DFT results

DD-PBE0 predicts that interstitial O in amorphous InGaZnO4 of low density (5.53 g/cm³) (at a site where it rests at charge 0 as a peroxide ion, with O bonded to Zn at 1.96 Å, In at 2.13 Å, and O bonded to In at 2.18 Å, In at 2.24 Å, In at 2.33 Å) (remark: a learned potential made the glass; not checked against measurements, and a related check on crystals missed; a single hole may be bound too weakly; one site in one model; includes a lasting rearrangement of the glass) has a charge-state transition level (0/-1) under the CBM of 0.32 eV, a charge-state transition level (-1/-2) under the CBM of 1.96 eV, a charge-state transition level (0/-1) referenced to the VBM of 3.35 eV and a charge-state transition level (-1/-2) referenced to the VBM of 1.71 eV.
HISS gives the N vacancy complexed with Si on the N site in beta-silicon nitride [P6_3/m] (at N sites with 3 Si neighbors (average 1.73 Å) and 3 Si neighbors (average 1.74 Å), spin moment 1 μB in the +1 charge state and 0 μB in the 0 charge state, with the 0 charge state in a metastable structure) (remark: such values missed their lab check) a structural relaxation energy of the q = +1 state from the atomic positions of the q = 0 state of 1.01 eV, a Huang–Rhys S of the final charge state +1 after a vertical transition at the geometry of charge state 0 of 17, an energy of the effective phonon mode at charge +1, 1D configuration coordinate for the +1/0 transition of 51 meV, a structural relaxation energy of the q = 0 state from the atomic positions of the q = +1 state of 1.03 eV, a Huang–Rhys S of the final charge state 0 after a vertical transition at the geometry of charge state +1 of 17 and an energy of the effective phonon mode at charge 0, 1D configuration coordinate for the +1/0 transition of 55 meV.